Simulation summary

- HfTi3Zn2 [P-3m1], same cell size and shape as HfTi3Al2: LDA D(E) averaged from about 0.2 eV below to about 0.2 eV above EF 1.653 states/eV per atom, highest spin magnetic moment among all atomic sites 0.000 Bohr magnetons
- Al2BAs3 [I-4m2], +0.75% biaxial strain parallel to (001): PET-OMAD-S+D3(BJ) (machine-learned potential) volume 19.3 Å³ per atom
- CoBi2O6 [P-31m], uniaxially strained by +0.8% along [0001]: HSE06 (remark: doubtful) computed VBM–CBM gap 1.06 eV
- Ag2CuTaTe4 [P-42m], at 6 GPa: r2SCAN ΔV/V -15.51 %
- ZnHg2SeTe2 [P3m1]: PET-OMat-S (machine-learned potential) elastic modulus C44 13.22 GPa, ν_VRH 0.331, polycrystalline P-wave velocity 2.905 km/s, vt (polycrystal) 1.459 km/s, Debye temperature from elastic wave velocities 152.8 K
- Cd5SSeTe3 [R3m], uniaxially strained by -0.8% along [0001]: Stillinger-Weber (force field) volume 30.6 Å³ per atom
- InAl4P3As2 [I-4m2]: GFN1-xTB (tight binding) lowest q = 0 optical phonon frequency ν_opt (minus sign if imaginary) 17.32 cm^-1
- sulvanite-type Cu3VTe4 [P-43m]: r2SCAN volume 25.8 Å³ per atom